| Crystal | Symmetry | Method | avg. Im ε_inter for λ from 800 to 2500 nm |
|---|---|---|---|
| Ca3Ta3WN8 | R-3m | r²SCAN | 4.7 |
| Y₂PdPt₅ | #55 | r²SCAN | 15 |
| ThIrAl | P-62m | r²SCAN | 41 |
| HfNb₄Ir₅ | #123 | r²SCAN | 17 |
| Pd₆AuZn | #123 | r²SCAN | 37 |
| YMg₂Ag₄Zn | #166 | r²SCAN | 38 |
| Sc₂Ir₃In | #164 | r²SCAN | 57 |
| MoPt₄Cu | #12 | r²SCAN | 66 |
| BaPd4P2 | Cmmm | r²SCAN | 25 |
| V₁₀Si₆B | #162 | r²SCAN | 45 |
| Ti₄Sn₂CN | #164 | r²SCAN | 29 |
| Zr₃Fe₂Co | #65 | r²SCAN | 18 |
| Zr₃Sn | #59 | r²SCAN | 41 |
| CsBaHg₄ | #191 | r²SCAN | 15 |
| Sr₂Pd₂As | #12 | r2SCAN+rVV10 | 22 |
| Ca₂Ir₂B | #71 | r²SCAN | 17 |
| Pt₂ZnAl₃ | #26 | r²SCAN | 20 |
| ScRu3Ga2 | P-3m1 | r²SCAN | 32 |
| lutetium monosilicide | #63 | r²SCAN | 16 |
| Ni9Zn2Al | P4/mmm | r²SCAN | 50 |
| CaPdPt₂B | #123 | r²SCAN | 24 |
| YMg2ZnSn2 | Pmc21 | r²SCAN | 31 |
| HfZrCuSi₄ | #63 | r²SCAN | 33 |
| ScHf₄S₈ | #166 | r²SCAN | 4.1 |